Calculations on BaCuSe2 (No. 129) with DFT (PBEsol) yield a bulk modulus K of 52 GPa.

With EAM (force field), we obtain for TiNi5 (No. 65) a bulk modulus K of 158 GPa.